Task: estimate the r2SCAN result for the (001) surface of LaOsSi (space group P4/nmm).
Answer: WF 2.2 eV

Task: estimate the r²SCAN+rVV10 result for ThCaSi3 (010) (space group Cmmm).
Answer: WF 2.7 eV

Task: estimate the r2SCAN result for ScCaGe (001) (space group I4/mmm).
Answer: WF 2.7 eV

Task: estimate the r2SCAN result for the (110) surface of BaAuGa (space group P213).
Answer: WF 2.3 eV

Task: estimate the r²SCAN+rVV10 result for the (0001) surface of K2Pt3 (space group P-3m1).
Answer: WF 2.3 eV

Task: estimate the PBE result for Cd2PtBa (112) (space group Cmcm).
Answer: WF 3.0 eV

Q: What does r2SCAN give for ZnCuS2 (116) (space group P-4m2)?
A: The WF is 6.0 eV.

Q: What does r²SCAN+rVV10 give for the (103) surface of ThCr2Si2-type LuIr2Si2 (space group I4/mmm)?
A: The WF is 4.6 eV.